{"compound": "gaseous Mo(C2H4)(CO)2⁻", "system": "doublet, anion of: dicarbonyl(ethylene)molybdenum", "method": "B2GP-PLYP-D3(BJ)//ωB97X-D3(BJ)", "electronic energy of the S = 3/2 state relative to the S = 1/2 state [eV]": 0.54}
{"compound": "gaseous PtO⁻", "system": "doublet, anion of: platinum monoxide", "method": "B2GP-PLYP-D3(BJ)//ωB97X-D3(BJ)", "electronic energy of the S = 3/2 state relative to the S = 1/2 state [eV]": 0.27}
{"compound": "gaseous MoO(NH2)2⁻", "system": "doublet, anion of: diamidooxomolybdenum", "method": "PBE0-D3(BJ)//ωB97X-D3(BJ)", "electronic energy of the S = 3/2 state relative to the S = 1/2 state [eV]": 0.19}
{"compound": "gaseous Mo(PhEt)(CO)⁻", "system": "doublet, anion of: carbonyl(ethylbenzene)molybdenum", "method": "B2GP-PLYP-D3(BJ)//ωB97X-D3(BJ)", "electronic energy of the S = 3/2 state relative to the S = 1/2 state [eV]": 0.56}